Simulation summary

When cubic Ba<sub>2</sub>ZrNbO<sub>6</sub> (space group Fm-3m) (external pressure of 4 GPa) is calculated with HSE06, the average DOS within approximately ±0.2 eV of the Fermi level is 0.188 states/eV per atom. We ran LDA on cubic V<sub>3</sub>Ir (space group Fm-3m) and found that its average DOS within approximately ±0.2 eV of the Fermi level is 0.733 states/eV per atom and its avg. Fermi velocity v<sub>F</sub> is 2.861 10⁵ m/s.